Calculated properties

CaZnPb, (10-10) film, about 12 Å thick, with In for the outermost Zn; PBEsol; electron work function: 4.4 eV
hafnium palladium silicide Hf2PdSi2 (#12), (100) slab, 17.9-Å-thick slab; AM05; electron work function: 3.7 eV
vanadium molybdenum silicide VMo4Si3 (#140), (101) slab, 4.3-Å-thick slab; r2SCAN; electron work function: 4.5 eV
Sc2HfCu (P4/mmm), (110) surface, 8.9 Å film; PBEsol; electron work function: 3.3 eV
ZrAu3 (Pmmn), (100) surface, 7.2 Å film; PBEsol; electron work function: 4.6 eV
LaPd2Sn2 intermetallic (#12), (010) slab, 10.2-Å-thick slab; r²SCAN+SOC; electron work function: 3.9 eV
ZrTi4Ir intermetallic (#12), (010) slab, 9.0-Å-thick slab; r2SCAN; electron work function: 4.2 eV
NbRhAl2 intermetallic, (110)-oriented film, ~8 Å thick, indexed on the ordered crystal's axes, outermost Al replaced by Cu; r2SCAN; electron work function: 4.4 eV
FeZn (P4/mmm), (110) surface, 7.1 Å film; LDA; electron work function: 4.5 eV
EuFe2P2 (I4/mmm), (101) surface, 3.5 Å film; r2SCAN; electron work function: 4.4 eV
Mg3RhCu2In3 intermetallic, (10-10)-oriented film, ~13 Å thick, indexed on the ordered crystal's axes, outermost In replaced by Ga; HSE06; electron work function: 3.8 eV
La2PdNiCu intermetallic (#11), (110) slab, 14.1-Å-thick slab; r2SCAN; electron work function: 2.8 eV
Co2Te2ClBr (#25), freestanding sheet, 2L; HISS (remark: doubtful: this k-mesh is coarse for a metal); electron work function: 7.1 eV
Ti3Ru2Pt intermetallic (#123), (101) slab, 11.7-Å-thick slab; PBEsol; electron work function: 3.8 eV
CaAuAl intermetallic (#129), (100) slab, 19.3-Å-thick slab; HSE06; electron work function: 3.6 eV
YSc2Ir3 intermetallic (#123), (110) slab, 4.6-Å-thick slab; r2SCAN (remark: doubtful); electron work function: 3.8 eV
zirconium niobium nitride Zr3Nb2N5 (#12), (100) slab, 13.8-Å-thick slab; r²SCAN+D3(BJ)-ATM+SOC; electron work function: 4.5 eV
zirconium palladium silicide ZrPd2Si2 (#36), (010) slab, 22.4-Å-thick slab; r²SCAN+D3(BJ)-ATM+SOC; electron work function: 4.4 eV
Mo2Ta2CN(11-20) slab (#164), 9.3-Å-thick slab; LDA; electron work function: 4.1 eV
tantalum cobalt boride Ta2Co6B (#225), (111) slab, 12.7-Å-thick slab; r2SCAN (remark: doubtful); electron work function: 5.3 eV
Al, (0001) film, about 14 Å thick, with In for the outermost Al; r2SCAN; electron work function: 3.8 eV
TiIr2In intermetallic (#123), (110) slab, 6.3-Å-thick slab; mBEEF; electron work function: 4.7 eV
ScNbRuRh (F-43m), (110) surface, 8.9 Å film; r2SCAN; electron work function: 4.2 eV
CaPtAl (Pbcm), (010) surface, 3.8 Å film; r²SCAN+SOC (remark: doubtful); electron work function: 3.3 eV
zirconium tungsten silicide ZrWSi (#62), (100) slab, 10.4-Å-thick slab; HSE06; electron work function: 3.1 eV
NbNi2Si2 (I4/mmm), (100) surface, 7.2 Å film; LDA; electron work function: 5.1 eV
WNbSi2C4(11-20) slab (#156), 7.8-Å-thick slab; r2SCAN; electron work function: 4.2 eV
calcium aluminum silicide CaAlSi (#109), (110) slab, 13.4-Å-thick slab; LDA; electron work function: 3.8 eV
BaPd2SnSb (P4/nmm), (100) surface, 9.3 Å film; MS-PBEl; electron work function: 3.7 eV
Co2NiCu2 intermetallic (#166), (10-11) slab, 4.3-Å-thick slab; PBEsol; electron work function: 4.7 eV
NaBH3(100) slab (#2), 14.3-Å-thick slab; LDA (remark: doubtful: a missing or small moment may come from starting with too little spin, or none); electron work function: 4.3 eV
Zr2Si (I4/mmm), (100) surface, 9.7 Å film; rVV10; electron work function: 3.9 eV